DFT results

formula & symmetry & case & method & result \\
\hline
HfPtPdAg & I-4m2, no. 119 & - & PBEsol+DMFT & long-time d-shell moment in the paramagnet (maximum over sites) 0.019 μ_B; largest instantaneous d-shell magnetic moment 0.761 μ_B; effective mass enhancement 1.004 \\
B2 ScRu & Pm-3m, no. 221 & - & PBEsol+DMFT & long-time d-shell moment in the paramagnet (maximum over sites) 0.087 μ_B; largest instantaneous d-shell magnetic moment 1.418 μ_B; effective mass enhancement 1.103 \\
RhNiIn2 & Fm-3m, no. 225 & - & PBEsol+DMFT & long-time d-shell moment in the paramagnet (maximum over sites) 0.104 μ_B; largest instantaneous d-shell magnetic moment 1.105 μ_B; effective mass enhancement 1.254 \\
MnCo3 & R-3m, no. 166 & cell parameters taken from RuCo3 & PBEsol+DMFT & long-time d-shell moment in the paramagnet (maximum over sites) 3.060 μ_B; largest instantaneous d-shell magnetic moment 3.366 μ_B \\
RuSe2 & C2/m & - & PBEsol+DMFT & long-time d-shell moment in the paramagnet (maximum over sites) 0.049 μ_B; largest instantaneous d-shell magnetic moment 1.495 μ_B \\
LuCoIrGe2 & I-4m2, no. 119 & - & PBEsol+DMFT & long-time d-shell moment in the paramagnet (maximum over sites) 0.131 μ_B; largest instantaneous d-shell magnetic moment 1.398 μ_B; effective mass enhancement 1.161 \\
Co2AlSi & Fm-3m, no. 225 & (110) biaxial strain, ε = +1.6% & PBEsol+DMFT & long-time d-shell moment in the paramagnet (maximum over sites) 0.310 μ_B; largest instantaneous d-shell magnetic moment 1.330 μ_B; effective mass enhancement 1.626 \\
Y2TiInN & P4/mmm & on the lattice of Y2HfInN & PBEsol+DMFT & long-time d-shell moment in the paramagnet (maximum over sites) 0.766 μ_B; largest instantaneous d-shell magnetic moment 1.697 μ_B; effective mass enhancement 1.896 \\